DFT results

Task: estimate the vdW-DF-cx result for TiSe3 (space group P21/m).
Answer: barrier to sliding 1.40 meV/Å² and barrier to sliding, at the harder gap if there are two 1.40 meV/Å²

Q: What does r2SCAN+D4 give for TiTeSe (space group C2/m)?
A: The barrier to sliding is 3.06 meV/Å² and the barrier to sliding, at the harder gap if there are two is 3.06 meV/Å².